{"compound": "antipolar orthorhombic (Pbca) HfO2 with Y on 12.5% of the cation sites and Mo on 6.25% of the cation sites", "system": "stress-free, one quasi-random Hf26Y4Mo2O64 cell", "method": "r²SCAN+rVV10", "Y effective coordination number": 6.8, "mean bond distance of Y to its bonded neighbours [angstrom]": 2.263, "Hf effective coordination number": 6.7, "mean bond distance of Hf to its bonded neighbours [angstrom]": 2.132, "Mo effective coordination number": 5.8, "mean bond distance of Mo to its bonded neighbours [angstrom]": 1.944}
{"compound": "Y/V co-doped orthorhombic Pbcn HfO2 with 9.38% Y and 9.38% V on the cation sites", "system": "zero stress, one Hf26Y3V3O64 special quasirandom structure (SQS)", "method": "r²SCAN+rVV10", "Y effective coordination number": 5.6, "mean bond distance of Y to its bonded neighbours [angstrom]": 2.222, "Hf effective coordination number": 5.7, "mean bond distance of Hf to its bonded neighbours [angstrom]": 2.076, "V effective coordination number": 4.8, "mean bond distance of V to its bonded neighbours [angstrom]": 1.837}
{"compound": "Y,V co-doped antipolar orthorhombic Pbca ZrO2 with 3.12% Y and 3.12% V on the cation sites", "system": "zero stress, one Zr30YVO64 special quasirandom structure (SQS)", "method": "r²SCAN+rVV10", "Y effective coordination number": 6.9, "mean bond distance of Y to its bonded neighbours [angstrom]": 2.267, "Zr effective coordination number": 6.8, "mean bond distance of Zr to its bonded neighbours [angstrom]": 2.148, "V effective coordination number": 4.7, "mean bond distance of V to its bonded neighbours [angstrom]": 1.891}